| Compound | Space group | Case | Functional | Remark | Result |
|---|---|---|---|---|---|
| cubic W3Ge | Pm-3n | neutral V_Ge, 32-atom simulation cell | DFT (r2SCAN) | - | mean outward shift of the defect site's first shell of neighbours -0.062 Å; largest shift of a host atom 0.066 Å |
| tetragonal Al3Ni3PtCo | P4mm | - | DFT (PBEsol) | - | bulk modulus 198 GPa |
| triclinic Cd4As3P5 | P1 | - | hybrid DFT (HSE06) | - | mean distance from As to its 2 nearest neighbours 2.304 Å |
| tetragonal Pt3TaMg2 | P4/mmm | Zn_Mg, sublattice concentration 1/8 | DFT (PBEsol) | - | substitution energy 0.38 eV |
| orthorhombic InMg2SbN4 | Pmn21 | As_Sb, sublattice concentration 1/4 | DFT (LDA) | doubtful: it includes the strain energy of another functional's geometry | substitution energy -0.57 eV |
| tetragonal Mn2ZrP2 | I4/mmm | - | MACE-MPA-0 (machine-learned potential) | doubtful: it relaxed to a cell whose proportions differ from the given one's by over 8% | elastic constant C44 92.29 GPa; Poisson's ratio (Hill average) 0.277; longitudinal speed of sound in a polycrystal 6.392 km/s; transverse speed of sound in a polycrystal 3.549 km/s; elastic Debye temperature 497.0 K |
| CdZn2Te3 | Imm2 | - | DFT (PBEsol) | - | bulk modulus 47 GPa |
| orthorhombic Pb5S3SeTe | Imm2 | - | hybrid DFT (HSE06) | - | calculated band gap 0.68 eV |
| tetragonal BiCuBa | I41md | (110) face, d_slab = 8.3 Å | HISS | - | calculated band gap 0.90 eV |
| hexagonal CoFe3Ta2 | P63/mmc | - | MACE-MPA-0 (machine-learned potential) | - | volume 13.0 Å³ per atom |
| hexagonal ZnPd5 | P-62m | (10-10) face, d_slab = 12.3 Å | hybrid DFT (HSE06) | - | density of states within about 0.2 eV of the Fermi level 0.855 states/eV per atom |
| tetragonal Ir2Ti2Ca | I4/mmm | (100) face, d_slab = 4.2 Å | hybrid DFT (HSE06) | - | calculated band gap 0.00 eV |
| Cd2Zn2S3Te | R3m | I substituting for Te, 1 in 4 | r2SCAN+D3(BJ)-ATM+SOC | - | substitution energy 0.54 eV |
| orthorhombic AlNb4C2 | Cmcm | Cd_Al, sublattice concentration 1/4 | optB88-vdW | - | density of states within about 0.4 eV of the Fermi level 0.445 states/eV per atom |
| cubic TaGe | P213 | (001) face, d_slab = 5.1 Å | HSE12 | doubtful: it includes the strain energy of another functional's geometry | surface energy 2.08 J/m² |
| rhombohedral Sn3P4 | R-3m | (11-20) face, d_slab = 8.2 Å | DFT (r2SCAN) | doubtful: the gap is so narrow that the bands may be crossed or inverted | calculated smallest direct gap 0.122 eV |
| Mn3Fe4 | R3m | - | MACE-MPA-0 (machine-learned potential) | not the ground state | elastic constant C44 62.04 GPa; Poisson's ratio (Hill average) 0.272; longitudinal speed of sound in a polycrystal 5.300 km/s; transverse speed of sound in a polycrystal 2.966 km/s; elastic Debye temperature 445.0 K |
| monoclinic Cu2AgLa8 | C2/m | - | DFT (PBEsol) | - | formation energy -0.07 eV per atom |
| tetragonal NbHfCN | P4mm | P_N (site 1 of 4), dopant: P, 12.5% | DFT (r2SCAN) | - | lattice constant a 3.183 Å; lattice constant c 19.54 Å; mean distance from the doped site to its 6 nearest neighbours 2.683 Å; change in volume per atom 7.410 % |
| rhombohedral GaTi6N | R-3 | - | hybrid DFT (HSE06) | - | calculated band gap 0.00 eV |
| trigonal Hf3S2SeTe3 | P31m | two-dimensional structure, 2 monolayers | r2SCAN+D3(BJ) | - | cleavage energy 0.35 J/m² |
| hexagonal GaY6As2 | P-62m | (10-10) face, d_slab = 13.6 Å | DFT (r2SCAN) | - | work function 2.95 eV |
| tetragonal AgAuZr2 | P4mm | - | PET-OMAD-S (machine-learned potential) | - | volume 19.3 Å³ per atom |
| orthorhombic SnCa2Te3 | Immm | - | DFT (r2SCAN) | - | volume 32.7 Å³ per atom |
| BiSbTe3 | Pmn21 | sheet, 2 layers | TM | doubtful | hole mass (harmonic mean over directions) 0.449 m_e |
| monoclinic In4NPAs2 | Pm | Sb_P, sublattice concentration 1/4 | BLYP | doubtful: it includes the strain energy of another functional's geometry | substitution energy 0.78 eV |
| tetragonal Mo2CaSrO8 | I-4 | - | hybrid DFT (HSE06) | - | formation energy -2.60 eV per atom |
| tetragonal ZnCuTi4 | P4/mmm | (110) face, d_slab = 8.2 Å | hybrid DFT (HSE06) | - | density of states within about 0.2 eV of the Fermi level 0.810 states/eV per atom |
| tetragonal SnFr2I4 | I4/mmm | (100) face, d_slab = 12.3 Å | HSE12s | - | electron affinity 3.21 eV |
| tetragonal PdLiH | P4/mmm | (110) face, d_slab = 15.6 Å | DFT (r2SCAN) | - | distance between the film's outermost nuclei 14.29 Å; shortest distance between two atoms 1.838 Å |
| trigonal Pt3SnZrSe10 | P3m1 | neutral V_Pt (site 2 of 3), 45-atom simulation cell | rMS-RPBEl | - | density of states within about 0.4 eV of the Fermi level 0.298 states/eV per atom |
| In4AlAs3Sb2 | Cm | - | PET-MAD-S 1.6 (machine-learned potential) | - | shear modulus (Hill average) 25.37 GPa; Young's modulus (Hill average) 65.39 GPa; Poisson's ratio (Hill average) 0.289; Vickers hardness (empirical estimate) 3.831 GPa; longitudinal speed of sound in a polycrystal 3.995 km/s; transverse speed of sound in a polycrystal 2.178 km/s |